DFT results

- rutile TiO2 with 2 Ga for Ti and 1 O vacancy in 8 formula units, lowest arrangement found, (110) film clamped to the lattice of SnO2, space group P1, the ideal rutile cell's axes a ≤ b: PBEsol on r²SCAN+rVV10 geometries (remark: not checked against measurements; for one orientation of the dopants) mean Born dynamical charge of gallium in the a direction 3.19 e, avg. Ga Born effective charge (BEC, bb component) 3.26 e, mean Born effective charge Z*<sub>cc</sub> of Ga 3.85 e, mean Born dynamical charge of titanium in the a direction 5.25 e, avg. Ti Born effective charge (BEC, bb component) 5.43 e, mean Born effective charge Z*<sub>cc</sub> of Ti 5.81 e
- perovskite SrTiO<sub>3</sub> with 1 Ga_Ti and 1 Ta_Ti substitutions in 4 formula units, minimum-energy configuration among those sampled, fully optimized, P4 symmetry, a ≤ b ≤ c in pseudocubic notation: PBEsol on r²SCAN+rVV10 geometries (remark: not checked against measurements) mean Born dynamical charge of gallium in the a direction 4.23 e, avg. Ga Born effective charge (BEC, bb component) 4.23 e, mean Born effective charge Z*<sub>cc</sub> of Ga 4.09 e, mean Born dynamical charge of titanium in the a direction 6.26 e, avg. Ti Born effective charge (BEC, bb component) 6.26 e, mean Born effective charge Z*<sub>cc</sub> of Ti 6.87 e